DFT results

DFT (PBEsol) predicts that the band of the torsion of OH bonded to Hf (one mode per cell) at the reacting site before the step Hf-O-H* + SiMe3(NMe2) → Hf-O-SiMe3* + HNMe2 (earlier: HfCl4 binds at O-H and loses Cl as HCl, then H2O replaces the grafted group's Cl with OH, releasing HCl (three times)) on α-cristobalite SiO2(101) surface with 4.9 single silanol groups per nm² (1.6 nm² supercell) (remark: not checked against measurements; less sure, as it couples to atoms that were held; rough, from few k-points) has a per-cell infrared absorption intensity summed over x and y in the surface plane of 31 km/mol.